Computed values

[DFT (PBEsol)] orthorhombic In2Ga2SbP3 (space group Fmm2, #42): average distance from P to its 4 nearest neighbors = 2.472 Å
[PET-OMat-S (machine-learned potential)] orthorhombic Y2Sc5InN8 (space group Cmmm, #65): formation enthalpy = -1.6 eV/atom
[DFT (r2SCAN)] orthorhombic NbTi3O8 (space group Cmmm, #65) (remark: doubtful): density of states within about 0.4 eV of the Fermi energy = 0.364 states/eV per atom
[DFT (LDA)] HfTi2NbN4 (space group C2/m), Zr substituting for Hf, 16.7% Zr: density of states within about 0.4 eV of the Fermi energy = 0.392 states/eV per atom